With rev-vdW-DF2, we obtain for the reaction SiC* → C* + Si* on Si-terminated tetragonal WSi2(112) (remark: not checked against measurements; the surface itself rearranges) a Δ$_r$E for separately adsorbed species of 0.72 eV.
Calculations on CH$_2$C* → CHC* + H* on the Al-terminated Al$_3$Ta(110) surface with optB88-vdW//rev-vdW-DF2 (remark: not checked against measurements) yield a Δ$_r$E for separately adsorbed species of 0.80 eV.
With rev-vdW-DF2, we obtain for the surface reaction CCHCHCHCCHCH$_2$CO_ads → CH$_2$CHCCHCHCHC_ads + CO_ads over Rh(111) (remark: not checked against measurements) a Δ$_r$E for separately adsorbed species of -0.89 eV.
Calculations on the reaction between adsorbed acetylacetonate and adsorbed atomic oxygen forming CH$_3$C(O)CC(CH$_3$)O* and OH* on Ir(111) (acac: acetylacetonate) with RPBE//rev-vdW-DF2 (remark: not checked against measurements) yield a Δ$_r$E for separately adsorbed species of -0.26 eV.
With rev-vdW-DF2, we obtain for RuF₅* dissociation to RuF₄* + F* at the (0001) surface of ruthenium (remark: this method puts whole depositions too far uphill) a Δ$_r$E for separately adsorbed species of -0.36 eV.
Calculations on CH$_2$N* → CH$_2$* + N* on the Si-terminated CoSi$_2$(111) surface with optB88-vdW//rev-vdW-DF2 (remark: not checked against measurements; the surface itself rearranges) yield a Δ$_r$E for separately adsorbed species of 0.73 eV.
Calculations on cyclo[CH(SiCl$_2$)CHCHCHCH]* ⟶ (Cp)* + SiCl$_2$* on CoSi(100) with mixed Co/Si termination with r²SCAN+rVV10//rev-vdW-DF2 (remark: not checked against measurements; the slab's lower magnetic state isn't used) yield a Δ$_r$E for separately adsorbed species of 0.23 eV.
Calculations on SiH$_2$N(C(CH$_3$)(NCH(CH$_3$)$_2$))(CH(CH$_3$)$_2$)* → SiHN(C(CH$_3$)(NCH(CH$_3$)$_2$))(CH(CH$_3$)$_2$)* + H* on the Ni/Si-terminated NiSi(111) surface with optB88-vdW//rev-vdW-DF2 (remark: not checked against measurements; the surface itself rearranges) yield a Δ$_r$E for separately adsorbed species of -0.45 eV.